According to r2SCAN meta-GGA, CaLaMg2Ni (space group P4/mmm) has a reflectivity at 450 nm of 50 %, a reflectivity at 550 nm of 50 %, a reflectivity at 633 nm of 49 % and a reflectivity at 650 nm of 49 %.